We ran DFT (r2SCAN) on Ag2HgGeSe2S2 in C2 (carriers: holes, per-atom: 0.1) and found that its logarithmic mean energy of the phonons that couple with 0.1 holes per atom in r2SCAN is 6.6 meV.